* KNa₂(BF₄)F₂ (space group I4̄m2): DFT-r2SCAN high-frequency dielectric constant ε_∞ 1.81
* LaOBr (space group P4/nmm): DFT-r2SCAN high-frequency dielectric constant ε_∞ 4.37
* Sr₃CaHfO₆ (space group R3̄c): DFT-r2SCAN high-frequency dielectric constant ε_∞ 3.66, lowest Γ-point optical vibrational wavenumber 93 1/cm, highest zone-centre phonon wavenumber with the longitudinal-optical (LO) correction 653 1/cm
* RbSbB₆O₁₂ (space group R3̄): DFT-r2SCAN high-frequency dielectric constant ε_∞ 2.35
* RbB₂F₇ (space group C2): DFT-r2SCAN high-frequency dielectric constant ε_∞ 1.73
* LiCaP (space group P6₃/mmc): DFT-r2SCAN high-frequency dielectric constant ε_∞ 7.45
* LiNbTe₂ (space group P6₃/mmc): DFT-r2SCAN high-frequency dielectric constant ε_∞ 15.14, lowest Γ-point optical vibrational wavenumber 35 1/cm, highest zone-centre phonon wavenumber with the longitudinal-optical (LO) correction 333 1/cm
* CaBe₂Cl₆ (space group C2/c): DFT-r2SCAN high-frequency dielectric constant ε_∞ 2.78